Calculated properties

DFT-PBE gives Ni3Pt5GeSi3 (Pm, #6) (remark: doubtful: the cell and its end members may not have kept one structure) an energy of mixing from Ni8GeSi3 and Pt8GeSi3 in the Pm structure of 21.37 meV/atom.